hybrid DFT (HSE06) run on RuAsP (Pmn21), P vacancy finished: transition level above valence band (-1/-2) = 0.86 eV, transition level below conduction band (-1/-2) = 0.14 eV
r2SCAN+rVV10 with HSE06 band edges run on β-zirconium nitride bromide, point defect Nb_Zr (remark: further charges may be stable) finished: transition level above valence band (+1/0) = 2.27 eV, transition level below conduction band (+1/0) = 0.10 eV
DFT (r2SCAN) run on monoclinic sodium manganese(III) oxide finished: mean field temperature = 214 K, Curie Weiss temperature = -293 K, magnon bandwidth = 33 meV, fastest magnon speed = 13 km/s
HSE06+SOC run on MnAlSi (Pnma) finished: undoped conductivity over relaxation time (900 K) = 0.00010 ×10¹⁸ per Ω m s